Calculated properties

Al2CO (P-4m2), +1.5% biaxial strain in the (001) plane; DFT (LDA); computed VBM–CBM gap 1.12 eV
NaScTe$_{2}$ (P6$_{3}$/mmc); BEEF-vdW; heat of formation -1.17 eV/atom
RaSnF6 (#148), at 3 GPa; DFT (r2SCAN); lowest q = 0 optical phonon frequency ν$_{opt}$ (minus sign if imaginary) 99.37 cm^-1; direction-averaged optical dielectric constant 2.397; mean long-wavelength refractive index 1.548; optical birefringence (extraordinary minus ordinary) 0.029
monoclinic Cu$_{2}$GeS$_{3}$, +1.5% equibiaxial strain in (010), other strain components zero; DFT (r2SCAN); strain energy 4.736 meV atom⁻¹; direction-averaged in-plane stress σ$_{ip}$ (positive for tension) 2.671 GPa